Calculated properties

MACE-MPA-0 (machine-learned potential) predicts that a neutral bismuth antisite on the gold site (site 2 of 4) in Au8Cu4Bi (space group C2/m) (26-atom supercell, elemental reference states) has a formation energy of 0.28 eV.

MACE-MPA-0 (machine-learned potential) gives Zn2Ga3AlIn2 (space group C2/m) a volume of 19.8 Å³ per atom.

PBEsol predicts that the (100) Ge surface (space group P4_2/mnm) (H-terminated 11.2 Å slab) has a computed band gap of 1.50 eV.

HSE06 predicts that Cd4ZnSTeSe3 (space group C2) has a computed band gap of 1.51 eV.

HISS gives the (10-10) surface of Nb2V3Al (space group P63/mmc) (12.7 Å film) (remark: doubtful: it includes the strain energy of another functional's geometry) a surface energy of 2.49 J/m².

r2SCAN gives a neutral Sc vacancy in spinel MgSc2Se4 (space group Fd-3m) (28-atom cell, from the pure elements) (remark: doubtful: the cell, or its vacuum, may be too small for this result) a formation energy of 7.55 eV.

PET-OMat-S (machine-learned potential) predicts that CoAlGe (space group P4/nmm) has a volume of 14.3 Å³ per atom.

TASK gives Nb2MoS5Se (space group Cm) a density of states within about 0.4 eV of the Fermi level of 0.579 states/eV per atom.

PBEsol gives the (010) WGeAs surface (space group C2/m) (film thickness 9.8 Å) a surface energy of 1.91 J/m².

PBEsol predicts that In5Sn (space group R32) has a volume of 25.9 Å³ per atom.

r2SCAN+rVV10 gives Co2BiO6 (space group P-31m) a computed band gap of 0.00 eV.

PBEsol predicts that substitutional aluminum on the tin site (6-fold site) in CuMn2Sn2 (space group Pmma) (12.5% Al-doped) has a density of states within about 0.4 eV of the Fermi level of 0.635 states/eV per atom, a spin polarisation near the Fermi level of -3.65 %, a net spin moment of the cell of 16.01 μB and a largest spin moment on one atom of 2.360 μB.

r2SCAN gives a neutral boron self-interstitial in Pt5B2 (space group P-1) (28-atom host supercell, B-rich regime) a formation energy of 0.30 eV.

r2SCAN predicts that Sr3Pt (space group P6_322) has a volume of 42.5 Å³ per atom.

rev-vdW-DF2 predicts that the (010) OsBiSe surface (space group P2_1/c) (film thickness 9.6 Å) has a work function of 4.61 eV.

r2SCAN+rVV10 gives the (110) surface of Y4RhNi (space group C2/c) (12.4 Å film) a computed band gap of 0.00 eV.

HISS predicts that the (110) surface of V3Au2 (space group I4/mmm) (6.5 Å film) (remark: doubtful: it includes the strain energy of another functional's geometry) has a surface energy of 1.85 J/m².

PBEsol predicts that the (101) RbCaCl3 surface (space group P4/mbm) (film thickness 8.7 Å) has an electron affinity of 2.25 eV.

PBEsol gives the (100) CsAc2F7 surface (space group Cmmm) (film thickness 15.5 Å) a surface energy of 0.34 J/m².

HSE06 predicts that the (001) Mg5Ga2 surface (space group C2/c) (film thickness 4.5 Å) has a work function of 3.64 eV.

PBEsol gives the (001) Pt8Te surface (space group I4/mmm) (film thickness 5.9 Å) a surface energy of 1.78 J/m².

r2SCAN gives LaYNi4Ga2 (space group P-6m2) a lattice constant a of 4.142 Å and a lattice constant c of 9.291 Å.

HSE03 predicts that HfZr2CrN4 (space group I-4m2) has a largest spin moment on one atom of 3.088 μB.

HSE06 gives the (11-20) surface of HfTiNi2 (space group R-3m) (6.2 Å film) a work function of 3.90 eV.

PET-OMat-S+D3(BJ) (machine-learned potential) gives In2Ga6Se7S (space group Cm) a formation energy of -0.54 eV per atom.

HSE06 gives substitutional silver on the titanium site (site 1 of 3) in Ti3TaAl8 (space group Amm2) (substituted fraction x = 1/9) a density of states within about 0.4 eV of the Fermi level of 0.289 states/eV per atom.

r2SCAN+rVV10 gives the (101) RuCo4Al5 surface (space group P4/mmm) (film thickness 11.2 Å) a density of states within about 0.2 eV of the Fermi level of 0.345 states/eV per atom, a spin polarisation near the Fermi level of 12.62 % and a largest spin moment on one atom of 1.905 μB.

PBEsol gives a neutral zinc monovacancy in Cu9ZnGa2 (space group P4/mmm) (simulation box of 48 atoms) a density of states within about 0.4 eV of the Fermi level of 0.298 states/eV per atom.

optB86b-vdW gives a neutral tantalum monovacancy (site 1 of 3) in Ta3NbO10 (space group P1) (28-atom supercell, elemental reference states) (remark: doubtful: it includes the strain energy of another functional's geometry) a formation energy of 13.75 eV.

r2SCAN predicts that a neutral zinc antisite on the platinum site in Y2PtZn5 (space group P2_1/m) (32-atom supercell, elemental reference states) has a formation energy of 1.49 eV.

HSE06 gives the (110) HgZnTe2 surface (space group I-42d) (film thickness 8.9 Å) an ionization energy of 5.54 eV.

LDA gives substitutional zinc on the copper site in Ca4Cu (space group P-42_1c) (25% Zn-doped) a density of states within about 0.4 eV of the Fermi level of 0.953 states/eV per atom.